When VFeNiSi in F-43m, No. 216 is calculated with DFT (r2SCAN), the avg. Bader vol. (V) is 9.2 Å^3, the avg. Bader vol. (Fe) is 11.6 Å^3, the avg. Bader vol. (Ni) is 11.6 Å^3 and the avg. Bader vol. (Si) is 13.0 Å^3.

When Ni5Si in Cm, No. 8 is calculated with DFT (r2SCAN), the avg. Bader vol. (Ni) is 10.6 Å^3 and the avg. Bader vol. (Si) is 10.1 Å^3.

We ran DFT (r2SCAN) on VRuIr2 in P4/mmm and found that its avg. Bader vol. (V) is 8.6 Å^3, its avg. Bader vol. (Ru) is 13.8 Å^3 and its avg. Bader vol. (Ir) is 16.2 Å^3.

When Ba8HfTi7O24 in I4mm, No. 107 is calculated with DFT (r2SCAN), the avg. Bader vol. (Ba) is 20.7 Å^3, the avg. Bader vol. (Hf) is 9.7 Å^3, the avg. Bader vol. (Ti) is 7.1 Å^3 and the avg. Bader vol. (O) is 12.5 Å^3.

When W4Mo in I4/m is calculated with DFT (r2SCAN), the avg. Bader vol. (W) is 16.1 Å^3 and the avg. Bader vol. (Mo) is 14.8 Å^3.

When NbPd6In in P4/mmm, No. 123 is calculated with DFT (r2SCAN), the avg. Bader vol. (Nb) is 12.6 Å^3, the avg. Bader vol. (Pd) is 16.2 Å^3 and the avg. Bader vol. (In) is 15.0 Å^3.

We ran DFT (r2SCAN) on KNa2O(OH) in I4mm and found that its avg. Bader vol. (K) is 20.6 Å^3, its avg. Bader vol. (Na) is 8.4 Å^3, its avg. Bader vol. (O) is 20.1 Å^3 and its avg. Bader vol. (H) is 1.7 Å^3.

When Li5Sr2Ag5 in Pmmm, No. 47 is calculated with DFT (r2SCAN), the avg. Bader vol. (Li) is 4.0 Å^3, the avg. Bader vol. (Sr) is 22.9 Å^3 and the avg. Bader vol. (Ag) is 38.6 Å^3.

We ran DFT (r2SCAN) on Eu2PtSi3 in P6/mmm, No. 191 and found that its avg. Bader vol. (Eu) is 19.3 Å^3, its avg. Bader vol. (Pt) is 27.7 Å^3 and its avg. Bader vol. (Si) is 20.6 Å^3.

When Hf3RuZn2 in P4/mmm is calculated with DFT (r2SCAN), the avg. Bader vol. (Hf) is 15.1 Å^3, the avg. Bader vol. (Ru) is 22.0 Å^3 and the avg. Bader vol. (Zn) is 18.5 Å^3.

When Ba3(SeO3)2I2 in C2/c, No. 15 is calculated with DFT (r2SCAN), the avg. Bader vol. (Ba) is 25.8 Å^3, the avg. Bader vol. (Se) is 18.4 Å^3, the avg. Bader vol. (I) is 51.6 Å^3 and the avg. Bader vol. (O) is 16.6 Å^3.

We ran DFT (r2SCAN) on Mg3AuIn in Pm-3m, No. 221 and found that its avg. Bader vol. (Mg) is 7.6 Å^3, its avg. Bader vol. (Au) is 41.4 Å^3 and its avg. Bader vol. (In) is 38.5 Å^3.

When SrRh2Sn4 in Pnma, No. 62 is calculated with DFT (r2SCAN), the avg. Bader vol. (Sr) is 17.7 Å^3, the avg. Bader vol. (Rh) is 22.0 Å^3 and the avg. Bader vol. (Sn) is 22.8 Å^3.

We ran r2SCAN+U on Mg2ZnNpO6 in R3 and found that its avg. Bader vol. (Mg) is 4.8 Å^3, its avg. Bader vol. (Zn) is 9.1 Å^3, its avg. Bader vol. (Np) is 13.9 Å^3 and its avg. Bader vol. (O) is 13.6 Å^3.

We ran DFT (r2SCAN) on PrTm3S6 in P2_1/m, No. 11 and found that its avg. Bader vol. (Pr) is 19.2 Å^3, its avg. Bader vol. (Tm) is 14.4 Å^3 and its avg. Bader vol. (S) is 28.0 Å^3.

We ran DFT (r2SCAN) on LaAc2NpO8 in P2/m, No. 10 and found that its avg. Bader vol. (La) is 18.9 Å^3, its avg. Bader vol. (Ac) is 21.1 Å^3, its avg. Bader vol. (Np) is 13.4 Å^3 and its avg. Bader vol. (O) is 14.0 Å^3.

We ran DFT (r2SCAN) on ScRu2B3 in Cmcm and found that its avg. Bader vol. (Sc) is 9.5 Å^3, its avg. Bader vol. (Ru) is 14.9 Å^3 and its avg. Bader vol. (B) is 8.0 Å^3.

We ran DFT (r2SCAN) on NaV2AsO8 in C2/m, No. 12 and found that its avg. Bader vol. (Na) is 8.8 Å^3, its avg. Bader vol. (V) is 7.7 Å^3, its avg. Bader vol. (As) is 5.7 Å^3 and its avg. Bader vol. (O) is 15.6 Å^3.

When Rb2Li2CoO4 in P-1, No. 2 is calculated with r2SCAN+U, the avg. Bader vol. (Rb) is 24.5 Å^3, the avg. Bader vol. (Li) is 3.0 Å^3, the avg. Bader vol. (Co) is 9.2 Å^3 and the avg. Bader vol. (O) is 17.5 Å^3.

We ran DFT (r2SCAN) on YMgFe in Cmcm, No. 63 and found that its avg. Bader vol. (Y) is 18.2 Å^3, its avg. Bader vol. (Mg) is 22.9 Å^3 and its avg. Bader vol. (Fe) is 26.2 Å^3.

When YAl3Cl12 in P3112 is calculated with r2SCAN+rVV10, the avg. Bader vol. (Y) is 13.9 Å^3, the avg. Bader vol. (Al) is 4.6 Å^3 and the avg. Bader vol. (Cl) is 33.7 Å^3.

We ran r2SCAN+U on FeGa2TeO8 in Cmmm, No. 65 and found that its avg. Bader vol. (Fe) is 7.2 Å^3, its avg. Bader vol. (Ga) is 6.9 Å^3, its avg. Bader vol. (Te) is 8.3 Å^3 and its avg. Bader vol. (O) is 11.8 Å^3.

We ran DFT (r2SCAN) on LaPd2GeP in I4mm, No. 107 and found that its avg. Bader vol. (La) is 20.9 Å^3, its avg. Bader vol. (Pd) is 18.1 Å^3, its avg. Bader vol. (Ge) is 17.0 Å^3 and its avg. Bader vol. (P) is 18.5 Å^3.

We ran DFT (r2SCAN) on perovskite CaSnO3 and found that its avg. Bader vol. (Ca) is 11.5 Å^3, its avg. Bader vol. (Sn) is 9.7 Å^3 and its avg. Bader vol. (O) is 13.5 Å^3.

When TiPt in Cmcm is calculated with DFT (r2SCAN), the avg. Bader vol. (Ti) is 9.6 Å^3 and the avg. Bader vol. (Pt) is 22.6 Å^3.

When Ag5Al in Pmmn, No. 59 is calculated with DFT (r2SCAN), the avg. Bader vol. (Ag) is 17.8 Å^3 and the avg. Bader vol. (Al) is 12.0 Å^3.

When Ag2BiAsTe4 in P2/m, No. 10 is calculated with r2SCAN+rVV10, the avg. Bader vol. (Ag) is 20.7 Å^3, the avg. Bader vol. (Bi) is 25.8 Å^3, the avg. Bader vol. (As) is 21.8 Å^3 and the avg. Bader vol. (Te) is 32.1 Å^3.

When BaAuF4 in I4/mcm, No. 140 is calculated with DFT (r2SCAN), the avg. Bader vol. (Ba) is 23.8 Å^3, the avg. Bader vol. (Au) is 21.3 Å^3 and the avg. Bader vol. (F) is 15.4 Å^3.

When BaB2Se4 in Cc is calculated with r2SCAN+rVV10, the avg. Bader vol. (Ba) is 28.5 Å^3, the avg. Bader vol. (B) is 7.1 Å^3 and the avg. Bader vol. (Se) is 31.5 Å^3.

When C13H11N3O in P-1, No. 2 is calculated with r2SCAN+rVV10, the avg. Bader vol. (C) is 9.5 Å^3, the avg. Bader vol. (H) is 6.0 Å^3, the avg. Bader vol. (O) is 17.6 Å^3 and the avg. Bader vol. (N) is 17.3 Å^3.

When Ca3Zn3Si in C2/m is calculated with DFT (r2SCAN), the avg. Bader vol. (Ca) is 15.7 Å^3, the avg. Bader vol. (Zn) is 29.1 Å^3 and the avg. Bader vol. (Si) is 27.9 Å^3.

We ran DFT (r2SCAN) on CsVO2(NO3)2 in P212121 and found that its avg. Bader vol. (Cs) is 37.5 Å^3, its avg. Bader vol. (V) is 7.0 Å^3, its avg. Bader vol. (N) is 5.8 Å^3 and its avg. Bader vol. (O) is 16.1 Å^3.